Calculated properties

Q: What does HISS give for the (010) surface of Y5SiSe5 [C2/m] (8.5 Å film)?
A: The WF is 3.12 eV.

Q: What does BLYP give for the (001) surface of Rb2CoF4 [I4/mmm] (6.8 Å film)?
A: The WF is 2.03 eV.

Task: estimate the PBEsol result for a (100) slab of sodium platinum sulfide (Na$_2$PtS$_2$) [Immm] (10.6 Å slab).
Answer: WF 4.28 eV

Q: What does LDA give for a (110) slab of ZrCu$_2$Ga intermetallic [Fm$\bar{3}$m] (4.3 Å slab)?
A: The WF is 4.52 eV.

Task: estimate the mBEEF result for a (100) slab of Fe$_3$Ni intermetallic [Immm] (8.6 Å slab).
Answer: WF 3.97 eV

Task: estimate the PBEsol result for a (010) slab of Y$_3$RhNi intermetallic [P2$_1$/m] (3.9 Å slab).
Answer: WF 2.86 eV

Task: estimate the LDA result for a (0001) slab of Ni$_2$Sn$_3$ intermetallic (approximately 12 Å thick, with In on the outermost Sn sites).
Answer: WF 4.12 eV

Q: What does HISS give for the (101) surface of Nb4VGa3 [I4/mcm] (11.1 Å film)?
A: The WF is 3.97 eV.

Task: estimate the PBEsol result for a (100) slab of TaNb$_6$Mo$_2$ intermetallic [C2/m] (9.7 Å slab).
Answer: WF 3.90 eV

Task: estimate the r2SCAN result for a (110) film of CuAl5 (about 9 Å thick ({111} on the underlying cubic axes)).
Answer: WF 3.91 eV

Q: What does LDA give for a (11$\bar{2}$0) slab of calcium copper arsenide (CaCuAs) [P$\bar{6}$m2] (8.1 Å slab)?
A: The WF is 3.81 eV.

Q: What does r2SCAN give for a (010) slab of FePd$_5$ intermetallic (approximately 11 Å thick, with Pt on the outermost Pd sites)?
A: The WF is 5.36 eV.

Q: What does r²SCAN+SOC give for the (100) surface of Zr3Ta2C5 [C2/m] (4.7 Å film)?
A: The WF is 4.79 eV.

Q: What does rVV10 give for a sheet of Hf2Sn3Se10 [C2/m] (1 layer) (remark: doubtful)?
A: The WF is 6.01 eV.

Q: What does MVS give for a (110) slab of Ta$_3$V intermetallic [Fm$\bar{3}$m] (6.8 Å slab)?
A: The WF is 4.99 eV.

Q: What does HSE06 give for a (001) slab of TiW$_2$ intermetallic [I4/mmm] (19.0 Å slab)?
A: The WF is 3.99 eV.

Task: estimate the HSE06 result for a (001) slab of hafnium tantalum silicide (HfTaSi) [I4/mmm] (14.5 Å slab).
Answer: WF 3.22 eV

Task: estimate the HISS result for a (110) slab of Zr$_2$RuZn intermetallic [P4/mmm] (4.6 Å slab).
Answer: WF 4.02 eV

Q: What does vdW-DF3-opt1 give for a (10$\bar{1}$0) slab of Ti$_3$Ni$_3$GeSi$_2$ (~10 Å thick, indexed on the ordered crystal's axes)?
A: The WF is 3.85 eV.

Q: What does LDA give for a (11$\bar{2}$0) slab of CuAl$_4$ intermetallic [R$\bar{3}$m] (11.2 Å slab)?
A: The WF is 4.11 eV.

Task: estimate the r2SCAN result for a (10$\bar{1}$0) slab of ScPdGa intermetallic [P$\bar{6}$2m] (12.6 Å slab).
Answer: WF 3.78 eV

Q: What does r²SCAN+SOC give for a (100) slab of WPt$_5$ intermetallic [Cmmm] (5.8 Å slab)?
A: The WF is 5.32 eV.

Q: What does PBEsol give for a (110) slab of PtZnIn intermetallic (slab thickness of about 11 Å)?
A: The WF is 4.40 eV.

Task: estimate the PBEsol result for a (311) slab of AuIn$_2$ intermetallic [Fm$\bar{3}$m] (11.8 Å slab).
Answer: WF 4.36 eV

Q: What does r2SCAN give for a (11$\bar{2}$0) slab of AuGa intermetallic [P6$_3$/mmc] (9.6 Å slab)?
A: The WF is 4.46 eV.

Q: What does HSE06 give for the (001) surface of Mg4Co [C2/c] (7.8 Å film) (remark: doubtful)?
A: The WF is 3.49 eV.

Task: estimate the r2SCAN result for the (101) surface of Zr4AlAs [P4/mcc] (4.2 Å film).
Answer: WF 3.73 eV

Task: estimate the PBEsol result for a (11$\bar{2}$0) slab of Sr$_2$RhGa intermetallic [R3m] (6.4 Å slab).
Answer: WF 2.98 eV

Task: estimate the HSE06 result for a (110) slab of RhPdZnGa intermetallic (approximately 8 Å thick, with Al on the outermost Ga sites).
Answer: WF 4.78 eV

Q: What does BEEF-vdW give for the (110) surface of Co4PdAl5 [P4/mmm] (6.0 Å film)?
A: The WF is 4.95 eV.

Task: estimate the HSEsol result for a (100) slab of Sc$_2$Pt$_5$Zn intermetallic [Pbam] (5.6 Å slab).
Answer: WF 3.93 eV

Task: estimate the BEEF-vdW result for a (001) slab of magnesium nickel carbide (Mg$_2$Ni$_4$C) [I4$_1$/amd] (5.6 Å slab).
Answer: WF 4.24 eV